Relaxed structures from a DFT study of interstitial Cu at the Ga core of the 30° Shockley partial in GaSb (F-43m)

They can include metastable forms and reference structures, such as a clean host or a free molecule. Learned potentials proposed many of the starting structures, and made any amorphous part.

The defect in the dipole's cell (CuGa288Sb288, charge +1), relaxed in r2SCAN:
577
Lattice="23.1983 -21.2788 1.0439 21.9976 21.2788 -0.9209 0 0 17.3492" pbc="T T T"
Sb 13.515 10.175 -0.38
Ga 31.072 11.07 -0.314
Sb 18.604 6.638 -0.192
Sb 26.124 6.629 -0.155
Ga 21.113 7.514 -0.156
Ga 28.615 7.516 -0.212
Sb 21.084 10.169 -0.174
Sb 28.588 10.164 -0.222
Ga 16.04 11.049 -0.246
Ga 23.59 11.049 -0.168
Sb 16.068 13.715 -0.222
Ga 26.091 14.59 -0.165
Sb 23.704 3.086 -0.067
Ga 18.671 3.985 -0.119
Ga 26.192 3.978 -0.093
Sb 23.591 13.705 -0.134
Ga 18.591 14.592 -0.146
Sb 26.118 17.245 -0.088
Sb 18.656 17.251 -0.062
Ga 21.179 18.151 -0.033
Sb 21.342 -0.449 0.083
Ga 23.83 0.435 0.067
Ga 16.463 0.45 0.064
Ga 21.498 -3.101 0.201
Sb 14.02 -0.482 0.152
Ga 14.038 -3.143 0.305
Ga 29.066 -3.115 0.285
Sb 31.686 -7.519 0.448
Ga 11.609 -6.825 0.499
Sb 11.628 -4.212 0.507
Sb 34.23 -3.924 0.472
Cu 34.302 0.316 0.457
Sb 9.078 -7.578 0.639
Ga 34.205 -6.605 0.558
Ga 6.607 -3.13 0.77
Ga 36.765 -3.065 0.902
Sb 6.648 -0.453 0.931
Ga 4.211 0.48 1.042
Sb 44.593 -0.461 1.176
Sb 36.8 -0.392 1.215
Ga 42.121 0.447 1.234
Sb 4.565 3.121 1.301
Ga 7.121 3.986 1.374
Sb 7.177 6.647 1.48
Ga 37.305 4.054 1.588
Sb 37.344 6.693 1.641
Ga 9.714 7.493 1.697
Sb 12.361 3.044 1.834
Sb 34.812 3.192 1.785
Ga 32.356 7.57 1.797
Sb 32.34 10.207 1.825
Ga 12.255 11.081 1.765
Sb 14.811 6.634 1.869
Sb 29.88 6.65 1.948
Sb 17.31 10.175 1.937
Sb 10.367 -0.674 2.004
Ga 14.867 3.974 1.954
Ga 29.922 3.999 2.024
Sb 22.371 6.627 2.023
Ga 17.328 7.516 1.962
Ga 24.87 7.509 2.015
Sb 24.839 10.161 1.998
Ga 27.336 11.042 1.955
Ga 19.825 11.053 1.992
Sb 19.839 13.711 2.026
Sb 27.33 13.692 1.985
Ga 22.349 14.596 2.045
Sb 19.941 3.092 2.075
Sb 27.45 3.09 2.081
Ga 22.441 3.974 2.089
Sb 22.4 17.253 2.13
Ga 24.907 18.151 2.109
Sb 25.128 -0.456 2.231
Sb 32.417 -0.502 2.21
Ga 27.616 0.438 2.2
Ga 22.768 -17.264 2.34
Sb 17.612 -0.449 2.294
Ga 12.737 0.437 2.265
Ga 20.098 0.444 2.252
Sb 20.264 -18.167 2.367
Sb 22.831 -14.61 2.424
Ga 25.342 -13.727 2.439
Ga 22.829 -6.642 2.444
Sb 22.769 -3.988 2.378
Ga 17.755 -3.102 2.399
Ga 25.271 -3.108 2.389
Ga 17.843 -13.71 2.483
Sb 17.849 -11.06 2.515
Sb 25.364 -11.07 2.474
Ga 20.349 -10.177 2.47
Ga 27.88 -10.196 2.525
Sb 20.327 -7.524 2.457
Sb 27.869 -7.537 2.503
Ga 15.314 -6.659 2.534
Sb 15.274 -4.006 2.482
Sb 30.339 -4.004 2.503
Ga 30.385 -6.663 2.591
Ga 10.337 -3.263 2.613
Ga 32.858 -3.122 2.57
Sb 32.939 -11.106 2.694
Ga 12.848 -10.217 2.656
Sb 12.834 -7.576 2.691
Sb 35.475 -7.519 2.759
Ga 7.824 -6.712 2.826
Sb 7.841 -4.07 2.885
Ga 34.729 0.724 2.852
Ga 38.003 -6.658 2.975
Ga 8.11 0.452 2.991
Sb 38.058 -3.991 3.053
Ga 40.602 -3.123 3.151
Sb 3.047 -0.46 3.215
Sb 40.8 -0.457 3.344
Ga 0.575 0.456 3.276
Ga 38.31 0.434 3.405
Sb 8.432 3.067 3.529
Sb 38.518 3.104 3.708
Ga 36.111 7.563 3.835
Ga 10.999 3.881 3.926
Sb 10.994 6.571 3.899
Ga 33.613 4.167 3.962
Sb 33.59 6.776 3.972
Ga 13.514 7.495 4.012
Sb 13.516 10.174 3.962
Ga 31.091 11.058 4.02
Sb 18.598 6.63 4.148
Ga 28.627 7.526 4.124
Sb 28.595 10.174 4.114
Ga 16.037 11.061 4.091
Sb 16.055 13.73 4.117
Sb 16.153 3.09 4.168
Sb 31.193 3.113 4.177
Ga 18.667 3.974 4.224
Ga 26.197 3.975 4.247
Sb 26.137 6.628 4.18
Ga 21.108 7.51 4.184
Sb 21.085 10.166 4.163
Ga 23.591 11.051 4.17
Sb 23.602 13.708 4.201
Ga 18.579 14.601 4.193
Ga 26.105 14.596 4.172
Sb 26.156 17.255 4.245
Sb 23.709 3.088 4.269
Sb 18.633 17.261 4.281
Ga 21.153 18.155 4.307
Sb 21.394 -0.45 4.408
Sb 28.796 -0.462 4.427
Ga 16.299 0.446 4.435
Ga 23.878 0.438 4.393
Ga 31.249 0.45 4.41
Sb 23.998 -18.161 4.502
Ga 19.018 -17.27 4.55
Ga 26.52 -17.262 4.522
Ga 21.51 -3.102 4.538
Sb 13.796 -0.476 4.547
Sb 19.076 -14.613 4.633
Sb 26.592 -14.606 4.612
Ga 21.579 -13.723 4.6
Sb 21.595 -11.066 4.636
Ga 24.102 -10.185 4.639
Sb 24.085 -7.529 4.624
Ga 19.076 -6.643 4.627
Sb 19.019 -3.991 4.565
Sb 26.539 -3.999 4.583
Ga 14.011 -3.125 4.646
Ga 29.045 -3.11 4.635
Ga 29.117 -13.73 4.682
Sb 29.153 -11.066 4.708
Ga 16.605 -10.179 4.695
Sb 16.583 -7.531 4.688
Ga 26.595 -6.655 4.657
Sb 14.118 -11.084 4.789
Ga 31.679 -10.191 4.835
Sb 31.692 -7.515 4.785
Ga 11.547 -6.649 4.845
Sb 34.241 -3.902 4.805
Ga 34.214 -6.59 4.889
Sb 11.524 -3.98 4.86
Sb 9.072 -7.573 4.976
Ga 6.668 -3.143 5.101
Ga 36.811 -3.105 5.234
Sb 6.914 -0.477 5.207
Ga 4.415 0.453 5.331
Ga 34.882 0.686 5.367
Sb 44.474 -0.453 5.524
Sb 37.188 -0.478 5.641
Ga 41.984 0.453 5.586
Sb 4.594 3.11 5.627
Ga 7.137 3.979 5.692
Sb 7.189 6.643 5.805
Ga 37.346 4.073 5.907
Sb 37.361 6.707 5.983
Ga 9.722 7.494 6.028
Sb 34.868 3.228 6.07
Ga 12.253 11.09 6.102
Sb 12.322 3.025 6.191
Sb 14.798 6.618 6.213
Ga 32.351 7.576 6.178
Sb 32.34 10.212 6.181
Ga 14.847 3.951 6.299
Ga 29.924 3.996 6.332
Sb 29.877 6.648 6.288
Ga 17.318 7.508 6.298
Ga 24.876 7.505 6.349
Sb 17.306 10.17 6.269
Sb 24.839 10.158 6.334
Ga 19.823 11.049 6.326
Ga 27.336 11.036 6.295
Sb 27.324 13.685 6.329
Sb 19.95 3.092 6.412
Sb 27.45 3.088 6.424
Ga 22.448 3.973 6.429
Sb 22.376 6.626 6.358
Sb 19.841 13.709 6.355
Ga 22.351 14.598 6.374
Ga 24.914 18.16 6.429
Sb 32.715 -0.399 6.494
Sb 22.407 17.256 6.451
Sb 17.651 -0.453 6.568
Sb 25.094 -0.46 6.6
Ga 20.133 0.444 6.554
Ga 27.568 0.437 6.586
Sb 20.236 -18.165 6.706
Ga 22.75 -17.264 6.678
Sb 22.766 -3.989 6.723
Ga 17.759 -3.106 6.723
Ga 25.266 -3.111 6.733
Sb 22.822 -14.609 6.762
Ga 17.857 -13.7 6.819
Ga 25.334 -13.718 6.778
Sb 25.365 -11.061 6.811
Ga 20.352 -10.173 6.812
Sb 20.325 -7.521 6.801
Sb 27.882 -7.522 6.84
Ga 22.826 -6.643 6.787
Sb 15.278 -4.01 6.802
Sb 30.368 -3.969 6.834
Ga 12.57 0.421 6.764
Sb 17.854 -11.053 6.856
Ga 27.883 -10.184 6.865
Ga 15.322 -6.663 6.859
Ga 30.401 -6.636 6.924
Ga 32.885 -3.045 6.892
Sb 32.941 -11.105 7.03
Ga 12.849 -10.221 6.957
Sb 12.839 -7.581 6.955
Sb 35.47 -7.508 7.1
Ga 10.307 -3.259 7.138
Ga 7.818 -6.723 7.169
Ga 38 -6.656 7.331
Sb 7.817 -4.084 7.258
Sb 38.045 -3.99 7.43
Ga 40.589 -3.118 7.507
Sb 3.09 -0.448 7.465
Ga 0.61 0.459 7.537
Ga 7.939 0.479 7.495
Sb 10.291 -0.667 7.75
Sb 40.768 -0.453 7.772
Ga 38.293 0.496 7.903
Sb 8.393 3.09 7.885
Sb 38.512 3.15 8.069
Sb 10.984 6.579 8.24
Ga 36.11 7.575 8.175
Ga 10.977 3.894 8.275
Ga 33.628 4.028 8.301
Sb 33.625 6.68 8.304
Sb 13.515 10.178 8.297
Ga 13.508 7.5 8.35
Ga 16.041 11.051 8.427
Ga 31.074 11.069 8.358
Sb 16.171 3.087 8.502
Sb 31.172 3.126 8.508
Sb 18.604 6.639 8.481
Sb 26.129 6.625 8.522
Ga 21.113 7.515 8.517
Ga 28.622 7.509 8.467
Sb 21.084 10.17 8.499
Sb 28.591 10.16 8.453
Ga 23.589 11.05 8.505
Sb 16.069 13.716 8.452
Sb 23.59 13.707 8.538
Ga 18.592 14.595 8.526
Ga 26.089 14.592 8.508
Ga 31.387 0.487 8.647
Sb 23.712 3.084 8.613
Ga 18.672 3.985 8.556
Ga 26.202 3.973 8.59
Sb 26.117 17.247 8.584
Sb 18.659 17.253 8.609
Ga 21.181 18.155 8.639
Sb 28.907 -0.452 8.728
Ga 16.462 0.45 8.739
Sb 24.004 -18.16 8.826
Ga 26.528 -17.264 8.844
Sb 14.019 -0.482 8.826
Sb 21.355 -0.448 8.766
Ga 23.85 0.433 8.76
Ga 19.021 -17.259 8.9
Sb 26.597 -14.607 8.938
Ga 21.582 -13.719 8.942
Sb 19.007 -3.985 8.906
Sb 26.554 -3.988 8.919
Ga 21.501 -3.1 8.879
Sb 19.079 -14.604 8.976
Ga 29.124 -13.738 9.012
Sb 21.603 -11.063 8.975
Sb 29.155 -11.07 9.043
Ga 16.595 -10.179 9.035
Ga 24.109 -10.179 8.978
Sb 16.568 -7.529 9.03
Sb 24.096 -7.523 8.961
Ga 19.064 -6.639 8.968
Ga 26.606 -6.645 8.992
Ga 14.038 -3.143 8.979
Ga 29.064 -3.103 8.967
Sb 14.096 -11.057 9.128
Sb 31.689 -7.509 9.123
Sb 34.225 -3.883 9.142
Ga 31.679 -10.188 9.171
Ga 11.61 -6.825 9.173
Ga 34.207 -6.573 9.229
Sb 11.628 -4.213 9.182
Sb 9.078 -7.579 9.312
Ga 6.606 -3.129 9.443
Ga 36.776 -3.045 9.595
Sb 6.644 -0.452 9.6
Ga 4.206 0.482 9.708
Sb 44.599 -0.458 9.839
Ga 42.13 0.454 9.895
Sb 36.95 -0.394 10.037
Sb 4.563 3.122 9.973
Ga 7.12 3.988 10.047
Sb 7.178 6.649 10.155
Ga 37.322 4.069 10.282
Sb 37.358 6.705 10.323
Ga 9.715 7.497 10.371
Ga 12.253 11.095 10.439
Sb 12.36 3.044 10.508
Sb 34.835 3.235 10.493
Sb 14.811 6.634 10.543
Ga 32.358 7.577 10.473
Sb 32.341 10.213 10.499
Ga 14.866 3.974 10.628
Sb 29.889 6.641 10.626
Ga 17.328 7.516 10.635
Sb 17.31 10.175 10.61
Ga 27.337 11.043 10.627
Sb 10.363 -0.673 10.675
Sb 19.942 3.093 10.749
Ga 29.947 3.986 10.704
Sb 22.371 6.628 10.696
Ga 24.871 7.51 10.688
Sb 24.839 10.162 10.671
Ga 19.825 11.053 10.665
Sb 19.839 13.711 10.699
Sb 27.329 13.693 10.658
Ga 22.349 14.597 10.718
Sb 27.469 3.088 10.764
Ga 22.442 3.975 10.763
Sb 22.401 17.254 10.802
Ga 24.907 18.153 10.782
Sb 25.167 -0.45 10.923
Sb 32.528 -0.438 10.902
Ga 12.733 0.436 10.939
Ga 20.098 0.445 10.926
Ga 27.67 0.438 10.906
Sb 20.265 -18.162 11.039
Ga 22.769 -17.261 11.012
Sb 17.612 -0.448 10.968
Sb 22.834 -14.607 11.098
Ga 25.345 -13.723 11.113
Sb 25.368 -11.065 11.149
Ga 20.355 -10.17 11.146
Sb 20.333 -7.518 11.132
Ga 22.835 -6.636 11.121
Sb 22.777 -3.982 11.056
Ga 17.756 -3.101 11.073
Ga 25.281 -3.103 11.069
Ga 17.854 -13.699 11.161
Sb 17.856 -11.051 11.191
Ga 27.884 -10.188 11.2
Sb 27.877 -7.528 11.178
Ga 15.315 -6.657 11.209
Sb 15.274 -4.005 11.157
Sb 30.356 -3.983 11.178
Ga 32.865 -3.064 11.247
Ga 12.85 -10.214 11.332
Ga 30.392 -6.644 11.265
Ga 10.335 -3.262 11.287
Ga 34.833 0.712 11.274
Sb 32.94 -11.101 11.368
Sb 12.835 -7.574 11.366
Sb 35.474 -7.501 11.432
Ga 7.824 -6.711 11.498
Sb 7.839 -4.069 11.558
Ga 38.009 -6.659 11.654
Sb 38.069 -3.997 11.734
Ga 8.104 0.453 11.663
Ga 40.617 -3.128 11.83
Sb 3.051 -0.458 11.885
Ga 0.581 0.459 11.945
Sb 40.906 -0.472 12.047
Ga 38.45 0.406 12.123
Sb 8.43 3.067 12.202
Sb 38.548 3.094 12.386
Ga 36.119 7.574 12.512
Ga 10.998 3.881 12.599
Sb 10.993 6.571 12.572
Sb 13.516 10.175 12.632
Ga 33.638 4.2 12.655
Sb 33.596 6.801 12.651
Ga 13.514 7.496 12.685
Ga 31.09 11.062 12.694
Sb 16.151 3.09 12.841
Sb 18.597 6.631 12.821
Ga 28.627 7.528 12.793
Sb 21.084 10.168 12.837
Sb 28.595 10.176 12.786
Ga 16.038 11.056 12.766
Ga 23.591 11.052 12.843
Sb 16.06 13.722 12.793
Ga 26.105 14.597 12.845
Sb 23.71 3.09 12.942
Sb 31.228 3.123 12.868
Ga 18.665 3.976 12.897
Ga 26.198 3.978 12.917
Sb 26.137 6.631 12.853
Ga 21.107 7.511 12.856
Sb 23.601 13.709 12.875
Ga 18.583 14.594 12.871
Sb 26.155 17.256 12.92
Sb 18.64 17.252 12.959
Ga 21.16 18.152 12.985
Sb 21.395 -0.448 13.08
Sb 28.893 -0.441 13.14
Ga 16.295 0.446 13.106
Ga 23.879 0.44 13.063
Ga 31.383 0.461 13.133
Sb 23.999 -18.158 13.175
Ga 19.03 -17.262 13.229
Ga 26.521 -17.26 13.195
Sb 19.021 -3.988 13.24
Ga 21.512 -3.1 13.212
Sb 13.793 -0.476 13.22
Sb 19.088 -14.606 13.309
Sb 26.594 -14.603 13.286
Ga 21.589 -13.717 13.276
Sb 21.603 -11.06 13.311
Ga 24.109 -10.177 13.314
Sb 24.095 -7.521 13.299
Ga 19.079 -6.639 13.302
Ga 26.606 -6.644 13.332
Sb 26.559 -3.986 13.26
Ga 14.01 -3.124 13.32
Ga 29.069 -3.095 13.316
Ga 29.119 -13.726 13.357
Sb 29.156 -11.061 13.383
Ga 16.61 -10.172 13.371
Sb 16.585 -7.526 13.363
Sb 14.123 -11.075 13.465
Ga 31.682 -10.183 13.51
Sb 31.698 -7.504 13.458
Ga 11.546 -6.647 13.519
Sb 11.522 -3.978 13.534
Sb 34.245 -3.874 13.482
Ga 34.216 -6.566 13.564
Sb 9.071 -7.57 13.65
Ga 6.667 -3.143 13.775
Ga 34.994 0.746 13.783
Ga 36.822 -3.089 13.906
Sb 6.913 -0.477 13.882
Ga 4.413 0.453 14.007
Sb 44.517 -0.458 14.212
Sb 37.24 -0.47 14.312
Ga 42.045 0.454 14.281
Sb 4.593 3.111 14.302
Ga 7.136 3.979 14.366
Sb 7.189 6.643 14.479
Ga 37.364 4.078 14.574
Sb 34.892 3.224 14.736
Sb 37.373 6.711 14.655
Ga 9.722 7.494 14.701
Ga 12.254 11.089 14.773
Sb 12.321 3.025 14.865
Sb 14.798 6.617 14.885
Ga 32.348 7.586 14.852
Sb 17.306 10.168 14.945
Sb 32.338 10.22 14.858
Ga 14.847 3.951 14.973
Ga 29.918 4.007 14.992
Sb 22.374 6.628 15.031
Sb 29.873 6.657 14.96
Ga 17.318 7.506 14.973
Ga 24.873 7.508 15.02
Sb 24.838 10.16 15.008
Ga 19.824 11.047 15.002
Ga 27.335 11.038 14.967
Sb 19.843 13.705 15.033
Sb 27.324 13.687 15.003
Sb 19.947 3.094 15.084
Sb 27.446 3.093 15.095
Ga 22.445 3.976 15.098
Ga 22.353 14.595 15.051
Sb 22.409 17.253 15.13
Ga 24.916 18.158 15.107
Sb 17.646 -0.453 15.239
Ga 20.126 0.445 15.222
Ga 27.565 0.441 15.242
Sb 25.093 -0.458 15.266
Sb 32.967 -0.336 15.331
Sb 20.251 -18.161 15.384
Ga 22.76 -17.26 15.356
Sb 22.829 -14.604 15.438
Sb 22.768 -3.987 15.396
Ga 17.758 -3.105 15.397
Ga 25.269 -3.108 15.403
Ga 12.569 0.421 15.439
Ga 17.865 -13.694 15.492
Ga 25.34 -13.713 15.453
Sb 25.372 -11.055 15.486
Sb 17.858 -11.048 15.531
Ga 20.356 -10.169 15.486
Ga 27.89 -10.175 15.539
Sb 20.328 -7.518 15.475
Sb 27.894 -7.511 15.514
Ga 15.321 -6.661 15.534
Ga 22.829 -6.64 15.461
Sb 15.277 -4.009 15.476
Sb 30.402 -3.947 15.51
Ga 12.849 -10.216 15.631
Sb 12.838 -7.578 15.63
Ga 30.416 -6.619 15.598
Ga 32.924 -3.008 15.597
Sb 32.942 -11.105 15.703
Sb 35.47 -7.51 15.769
Ga 7.818 -6.722 15.844
Ga 10.306 -3.258 15.814
Sb 7.817 -4.084 15.933
Ga 38.001 -6.662 16.003
Sb 38.048 -3.998 16.096
Ga 40.592 -3.126 16.182
Sb 3.102 -0.451 16.15
Ga 0.625 0.458 16.23
Ga 7.937 0.479 16.171
Sb 10.29 -0.666 16.427
Sb 40.801 -0.463 16.447
Ga 38.336 0.489 16.543
Sb 8.393 3.09 16.56
Sb 38.523 3.144 16.737
Ga 36.109 7.575 16.841
Ga 10.977 3.893 16.95
Ga 33.62 4.026 16.941
Sb 10.983 6.578 16.914
Sb 33.623 6.679 16.973
Ga 13.508 7.497 17.024
Sb 16.17 3.087 17.176
Sb 31.154 3.15 17.176
Ga 31.34 0.513 17.313
Sb 28.876 -0.464 17.386
Sb 24.008 -18.16 17.505
Ga 26.53 -17.264 17.521
Ga 19.029 -17.26 17.575
Sb 26.598 -14.608 17.614
Ga 21.584 -13.719 17.617
Sb 21.603 -11.063 17.649
Sb 24.095 -7.524 17.634
Ga 19.062 -6.64 17.641
Sb 19.004 -3.986 17.579
Sb 26.552 -3.99 17.591
Sb 19.082 -14.605 17.65
Ga 29.124 -13.741 17.686
Sb 29.153 -11.074 17.717
Ga 16.594 -10.181 17.708
Ga 24.109 -10.18 17.652
Sb 16.567 -7.53 17.704
Ga 26.606 -6.647 17.665
Sb 14.095 -11.057 17.8
Ga 31.677 -10.196 17.845
